{"compound": "orthorhombic ordered Si₀.₅Ge₀.₅O₂", "space_group": "C222₁", "method": "LDA", "V/N [A^3/atom]": 13.5}
{"compound": "rhombohedral Mo₂NiAl₃", "space_group": "R3̄m", "method": "r²SCAN+rVV10", "V/N [A^3/atom]": 13.7}